Computed values

formula; symmetry; system; experiment; theory; remark; highest phonon wavenumber at q = 0 (without LO–TO splitting) [1/cm]
GeSi13; R3m; -; -; PET-OMat-S (machine-learned potential); without LO-TO splitting; 502
Cs2Al2As2S; C2/m; under 2 GPa pressure; -; B3LYP; without LO-TO splitting; 403
K2YBiS4; P2/m; -; -; DFT (PBEsol); without LO-TO splitting; 262
TiW; P4/nmm; -; -; DFT (PBEsol); without LO-TO splitting; 275
ScRuNiIn; F-43m; -; -; PET-OMat-S (machine-learned potential); without LO-TO splitting; 229
Ti3Mn2Pd; P4/mmm; -; -; SevenNet-0 (machine-learned potential); without LO-TO splitting; 283
lanthanum lutetium oxide; P-6m2; -; -; SevenNet-l3i5 (machine-learned potential); without LO-TO splitting; 636
Y3Fe2Hg; P4/mmm; -; -; DFT (PBEsol); "not the ground state; without LO-TO splitting"; 182
NaICl2; C2/c; +2% biaxial strain in (001), no Poisson relaxation; -; PBE0; without LO-TO splitting; 266
NaSrAs; F-43m; -; -; DFT (PBEsol); without LO-TO splitting; 168
rutile SnO2; P42/mnm; -; highest zone-centre phonon = 777 cm⁻¹ (rutile, single crystal, B2g mode); DFT (r2SCAN); without LO-TO splitting; 764
HfTiSe4; C2/m; on the lattice of HfSnSe4; -; rVV10; without LO-TO splitting; 219